According to WC, a substitutional Pd dopant in cubic Ag (Fm-3m, #225) (sublattice concentration 1/27) has a density of states within about 0.4 eV of the Fermi energy of 0.336 states/eV per atom.